At the HSE06 ΔSCF on r2SCAN geometries level, an In atom (with a share of the trapped electrons; neighbours O at 2.06, 2.22, 2.23, 2.29 and 2.53 Å; nearest metal In at 2.82 Å; 2.01 Å from the defect) at an O vacancy (charge 0; the missing O was bonded to 3 In and 1 Ga; nearest metals In at 1.9 Å, In at 2.0 Å, In at 2.5 Å, Ga at 2.5 Å and Ga at 2.9 Å) in a-InGaZnO4 (remark: not checked against measurements; a learned potential made the glass) shows an In 3d chemical shift in binding energy, referenced to the average of all In sites in the defect-free film of -0.10 eV.